Calculated properties

BaCO$_3$ (Pmmn, no. 59) by hybrid DFT (HSE06) → theoretical band-gap energy 6.47 eV
YTeCl (Pmmn, no. 59) by hybrid DFT (HSE06) → theoretical band-gap energy 1.88 eV
Y$_3$RhTe$_4$ (Amm2, no. 38) by hybrid DFT (HSE06) → theoretical band-gap energy 0.42 eV
α-AuSe by r2SCAN+rVV10 → theoretical band-gap energy 0.12 eV; vs experiment: AuSe (α, C2/m): band gap = 0.6 eV (bulk)
CsPO$_3$ (P2$_1$, no. 4) by hybrid DFT (HSE06) → theoretical band-gap energy 7.00 eV
beta-AgI (P63mc) by HSEsol → theoretical band-gap energy 2.38 eV; vs experiment: band gap = 2.8 eV (wurtzite, 300 K)
Rb$_2$CuRhCl$_6$ (Cc, no. 9), no spin by HSEsol → theoretical band-gap energy 2.09 eV
KCuCoF$_7$ (Imma, no. 74) by r2SCAN+U → theoretical band-gap energy 0.75 eV
Li$_4$HgS$_3$ (P4/mmm, no. 123) by hybrid DFT (HSE06) → theoretical band-gap energy 3.29 eV
Hg$_2$P$_2$Se$_6$ (P$\bar{3}$1c, no. 163) by r2SCAN+rVV10 → theoretical band-gap energy 0.59 eV
TlCuHfS$_3$ (Cmcm, no. 63) by hybrid DFT (HSE06) → theoretical band-gap energy 1.75 eV
La$_3$AsO$_6$ (P1, no. 1) by hybrid DFT (HSE06) → theoretical band-gap energy 3.93 eV
GdNbReB6 (Pmma) by DFT (r2SCAN) → theoretical band-gap energy 0.00 eV
LaCdSbO (P4/nmm) by DD-r2SCANH with spin-orbit coupling → theoretical band-gap energy 1.23 eV
Tl$_2$AuInSe$_4$ (I4/mcm, no. 140) by hybrid DFT (HSE06) → theoretical band-gap energy 0.17 eV
NiCu$_6$Zn (P4/mmm, no. 123) by DFT (r2SCAN) → theoretical band-gap energy 0.00 eV
AlP (I$\bar{4}$3d, no. 220) by hybrid DFT (HSE06) → theoretical band-gap energy 1.78 eV; vs experiment: AlP (zincblende, F-43m): band gap = 2.43 eV (300 K, indirect)
Pt$_4$Sn$_3$Bi$_2$ (P6$_3$/mmc, no. 194) by DFT (r2SCAN) → theoretical band-gap energy 0.00 eV
CsBiO2 (C2/c) by DD-r2SCANH with spin-orbit coupling → theoretical band-gap energy 4.42 eV
BaCrHO$_2$ (Ama2, no. 40) by DFT (r2SCAN) → theoretical band-gap energy 1.94 eV
K3ZnP2H (Cm), start: HSE06 by GW (G0W0@HSE06) → theoretical band-gap energy 3.00 eV
Li$_4$HgAs$_2$ (P6$_3$/mmc, no. 194) by hybrid DFT (HSE06) → theoretical band-gap energy 0.91 eV
RbTlF$_3$ (Fm$\bar{3}$m, no. 225) by hybrid DFT (HSE06) → theoretical band-gap energy 3.03 eV
RbYTeS (P$\bar{3}$m1, no. 164) by r2SCAN+rVV10 → theoretical band-gap energy 1.15 eV
C2Cl6 (C2/m) by hybrid DFT (HSE06) → theoretical band-gap energy 5.98 eV
YbPb (P4/mmm, no. 123) by DFT (r2SCAN) → theoretical band-gap energy 0.00 eV
RbCu$_3$O$_2$ (P$\bar{3}$m1, no. 164) by r2SCANh → theoretical band-gap energy 2.46 eV
SiO$_2$ (I$\bar{4}$2d, no. 122) by DD-r2SCANH → theoretical band-gap energy 10.85 eV; vs experiment: SiO2 (amorphous, fused silica): band gap = 9.0 eV (298 K)
rock-salt VN (Fm$\bar{3}$m, no. 225), no spin by DFT (r2SCAN) → theoretical band-gap energy 0.00 eV; vs experiment: VN (NaCl type, Fm-3m): band gap = 0 eV (a metal, no gap)
TaO$_2$Br$_2$ (P$\bar{1}$, no. 2) by r2SCAN+rVV10 → theoretical band-gap energy 0.86 eV
LiScIn$_2$Cl$_6$ (Fm$\bar{3}$m, no. 225) by r2SCAN+rVV10 → theoretical band-gap energy 3.41 eV
BeSO4 (I-4) by DFT (r2SCAN) → theoretical band-gap energy 7.89 eV